{"formula": "copper dialuminide", "sg": "I4/mcm, no. 140", "case": "randomly placed Mo atoms on Al sites, concentration 9% on the aluminum sublattice, 6.2 per 100 sites overall, frozen ions, orientationally averaged", "xc": "PBEsol + Kubo-Greenwood", "residual resistivity [μΩ cm]": 90.5, "residual resistivity per defect concentration [μΩ cm per % of sites]": 15}
{"formula": "a-GaZnO (Ga:Zn = 1:2)", "case": "O atom (bonded to 2 Ga and 2 Zn; 2.83 Å from the defect) at interstitial H (charge +1; as a hydroxyl; nearest metals Ga at 2.2 Å, Ga at 2.4 Å, Zn at 2.5 Å, Zn at 2.7 Å and Zn at 2.9 Å)", "xc": "HSE06 on r2SCAN geometries", "remark": "such values missed their lab check; a learned potential made the glass", "quadrupole coupling C_Q of ¹⁷O [MHz]": 2.38}
{"formula": "amorphous HfO₂ surface with F at an areal density of 6.7 atoms/nm²", "case": "surface Hf atom (bonded to 3 O and 3 F, and to S of the adsorbate; 2.7 Å below the adsorbate-free surface's top heavy atom) beside intact adsorbed EtSH, at a coverage of 0.84/nm²", "xc": "r2SCAN on r2SCAN+rVV10 geometries", "remark": "one small patch, and a learned potential made the glass; the surface is metastable, as it has a lower form", "Bader charge of Hf (ground state) [e]": 2.65, "Bader charge of Hf (with the core hole, counting its charge) [e]": 2.77}
{"formula": "AlN(10-10) with coadsorbed NH₂ and H, one on each first-layer Al and N atom, respectively", "case": "Cl atom (in Cl3Ti; bonded to Ti) of the adsorbed product of the step N-H* + TiCl4 → N-TiCl3* + HCl, at a coverage of 1.08/nm²", "xc": "HSE06 ΔSCF on r2SCAN+rVV10 geometries", "remark": "its lab check passed, but had no case like this; the product may have lower forms", "core-level Cl 2p3/2 binding energy (from the vacuum level of the adsorbate-free surface, calibrated to one measured line) [eV]": 201.34}